Calculated properties

According to SevenNet-l3i5 (machine-learned potential), N7NbTi4Zr2 [Immm, orthorhombic] has an enthalpy of formation of -1.59 eV/atom.

According to r2SCANh, a neutral Se vacancy (next to 4 Hg) in Cd3Hg3S4Se2 [P3m1] (36-atom cell) (remark: doubtful) has a calculated largest eigenvalue gap in the neighborhood of the Fermi level of 1.388 eV.

At the DFT (r2SCAN) level, Ti5Co3 [P63/mcm] shows a near-Fermi-level density of states (DOS, window half-width ≈ 0.4 eV) of 1.062 states/eV per atom.

At the DFT (r2SCAN) level, Hf substituting for Y (Hf(Y)) (next to 2 C and 1 N) in C3NY8 [R-3m, rhombohedral] (x_Hf = 12.5%) shows a lattice constant a of 7.088 Å, a c-axis length of 17.84 Å, a mean dopant–neighbour distance over the 3 closest atoms of 2.202 Å and a change in average atomic volume of -4.231 %.

According to DFT (r2SCAN), Te substituting for Br (Te(Br)) (23-fold site) in Br2H12Sr7 [P-6, hexagonal] (substituted fraction x = 1/4) has a total spin magnetic moment of the cell of 1 μ_B and a max. atomic spin moment ms of 0.432 μ_B.

According to DFT (r2SCAN), NiV8 [I4/mmm, tetragonal] has an atomic volume of 12.9 Å^3/atom.

At the DFT-PBEsol level, a neutral P-site vacancy (v(P)) in F2MnO8P2V [P-1, triclinic] (28-atom cell, chemical potentials of the pure elements) shows an energy of formation of 9.68 eV.

At the DFT (r2SCAN) level, the (100) surface plane of CrGeO4 [I4_1md, tetragonal] (9.3 Å thick film) shows a total magnetic moment per atom of 0.33 Bohr magnetons per atom.

At the hybrid DFT (HSE06) level, a neutral Sn antisite on the Pd site (Sn(Pd)) (site 1 of 3) in CuNiPd4Sn2 [Pmmm, orthorhombic] (32-atom cell, chemical potentials of the pure elements) (remark: doubtful: it includes the strain energy of another functional's geometry) shows an energy of formation of 1.56 eV.

At the DFT-PBEsol level, a neutral W self-interstitial (W(i)) in O12SrW4 [Im-3m, cubic] (34 atoms/cell) (remark: doubtful: the cell's symmetry or starting geometry may have kept it from a lower structure) shows a near-Fermi-level density of states (DOS, window half-width ≈ 0.4 eV) of 0.334 states/eV per atom.

At the DFT (r2SCAN) level, Te substituting for S in Mg3S2Se [Immm] (1 in 18) shows a lattice constant a of 3.763 Å, a cell length b of 5.330 Å, a c-axis length of 11.30 Å, a mean dopant–neighbour distance over the 6 closest atoms of 2.800 Å and a change in average atomic volume of 1.763 %.

According to r2SCAN+D3(BJ), a freestanding sheet of CrSiTe3 [R-3, rhombohedral] (2-layer) has a cleavage energy Ecl of 0.34 J/m2.

According to HISS, C2N2Ti3V [Cm, monoclinic] has a calculated energy gap of 0.00 eV.

According to DFT-PBEsol, CoFeGa [I4mm, tetragonal] has a near-Fermi-level density of states (DOS, window half-width ≈ 0.4 eV) of 0.741 states/eV per atom, a spin polarisation in the vicinity of the Fermi level of -40.45 % and a max. atomic spin moment ms of 2.254 μ_B.

According to hybrid DFT (HSE06), the (100) surface of Pd3In [Pmmn] (4.6 Å film) has a calculated energy gap of 0.00 eV.

According to hybrid DFT (HSE06), the (001) surface of K2Na2ThO4 [C2/m] (21.3 Å film) has a ⟨dNN⟩ of 2.384 Å, a slab thickness between the outermost nuclei of 19.60 Å and a minimum interatomic distance of 2.207 Å.

According to DFT (r2SCAN), Co2Mo2Ru3 [P3m1, trigonal] has a near-Fermi-level density of states (DOS, window half-width ≈ 0.4 eV) of 0.941 states/eV per atom, a spin polarisation in the vicinity of the Fermi level of -21.50 % and a max. atomic spin moment ms of 2.022 μ_B.

According to DFT (r2SCAN), a neutral P-site vacancy (V(P)) in CaP2Pt7Sb2 [I4/mmm, tetragonal] (24 atoms/cell) (remark: doubtful: the average over energy may be far from the value at the Fermi level itself, and can even change the other way) has a near-Fermi-level density of states (DOS, window half-width ≈ 0.4 eV) of 0.328 states/eV per atom.

At the DFT (LDA) level, Cl substituting for S (Cl(S)) (site 2 of 2) in S2Se8Sn4Ti [P3m1, trigonal] (substituted fraction x = 1/6) (remark: doubtful: it includes the strain energy of another functional's geometry) shows a substitutional energy of -0.47 eV.

According to DFT (r2SCAN), RuNi [P3m1] has an enthalpy of formation of 0.15 eV/atom.

According to hybrid DFT (HSE06), a neutral Nb-site vacancy (V(Nb)) (site 1 of 4) in CN2Nb2Ta [P3m1, trigonal] (48 atoms/cell) has a near-Fermi-level density of states (DOS, window half-width ≈ 0.4 eV) of 0.240 states/eV per atom.

At the DFT (r2SCAN) level, the (110) surface of Fe4CoPd2Ni [P4mm] (9.4 Å film) (remark: doubtful: it includes the strain energy of another functional's geometry) shows a surface energy per unit area of 2.11 J/m2.

According to MS-B86bl, Zr3CoBi [P21/m] has a near-Fermi-level density of states (DOS, window half-width ≈ 0.2 eV) of 0.828 states/eV per atom.

According to r2SCAN+D3(BJ), Al2Mg2S5 [C2/m, monoclinic] has a hole conductivity effective mass (directional harmonic mean) of 0.859 m0.